Simulation summary

With DFT (r2SCAN), we obtain for TaCoIr [P63/mmc] an avg. Bader charge (Ta) of 1.51 e, an avg. Bader charge (Co) of -0.35 e and an avg. Bader charge (Ir) of -1.16 e.

Calculations on Ce5ON4 [Immm] with DFT (r2SCAN) yield an avg. Bader charge (Ce) of 1.71 e, an avg. Bader charge (O) of -1.43 e and an avg. Bader charge (N) of -1.78 e.